First-principles data

With r²SCAN+D3(BJ), we obtain for orthorhombic Ag2Cs2SiC3 (space group Pmm2, orthorhombic) an average ε∞ of 3.901 and a mean long-wavelength refractive index of 1.975. Calculations on GeSi3 (space group P2/m) (-1% biaxial strain in the (010) plane) with optB88-vdW yield a lowest zone-centre optic mode frequency (negative when imaginary) of 77.33 cm^-1. With r²SCAN, we obtain for tetragonal Sn2AcKSe4 (space group I4/mmm, tetragonal) a formation energy from the elements of -1.20 eV/atom. Calculations on cubic RhZrLiSi (space group F-43m, cubic) with MS2 yield a formation energy from the elements of -0.72 eV/atom. With HISS, we obtain for tetragonal AuCs5Cl4 (space group I4/mmm, tetragonal) a calculated min. direct gap of 3.154 eV. With r²SCAN, we obtain for orthorhombic Al2GaN3 (space group Immm, orthorhombic) (biaxial ε∥ = +1.5%, (010) plane) an energy relative to the unstrained structure of 4.984 meV atom⁻¹ and a mean in-plane stress σ∥ (positive = tensile) of 6.124 GPa. With HSE, we obtain for tetragonal scheelite bismuth vanadate (space group I41/a, tetragonal) (biaxial ε∥ = -1%, (001) plane) a calculated bandgap energy of 3.28 eV. Calculations on tetragonal ordered PtAl0.5Ga0.5 (space group P4/mmm, tetragonal) with r²SCAN yield a near-Fermi-level density of states (DOS, window half-width ≈ 0.4 eV) of 0.375 states/eV per atom and a highest zone-center phonon frequency of the computed cell of 248.3 cm^-1. With HSE, we obtain for monoclinic Zn4PbTe2Se3 (space group Cm, monoclinic) (remark: doubtful: it includes the strain energy of another functional's geometry) a formation energy from the elements of -0.64 eV/atom. Calculations on L12 Co3Ti (biaxially strained by -3.6% in the (111) plane, cell otherwise fixed) with GGA-PBEsol yield a near-Fermi-level density of states (DOS, window half-width ≈ 0.2 eV) of 1.284 states/eV per atom, a mean Fermi velocity ⟨vF⟩ of 2.498 10⁵ m/s, a spin polarization near the Fermi level of -5.91 % and a maximum spin magnetic moment on a single atom of 0.054 Bohr magnetons. With r²SCAN+D4, we obtain for InAl3B2Sb6 (space group P3m1) an atomic volume of 26.1 Å3/atom. With MACE-MPA-0 (machine-learned potential), we obtain for tetragonal Al2Ru5Nb2Ti (space group P4/mmm, tetragonal) a G_VRH of 90.56 GPa, a Young's modulus (Voigt–Reuss–Hill average) of 238.4 GPa, an elastic stiffness coefficient c11 of 338.6 GPa, an elastic stiffness coefficient c12 of 137.8 GPa, an elastic stiffness coefficient c13 of 165.6 GPa and an elastic stiffness coefficient c33 of 329.0 GPa.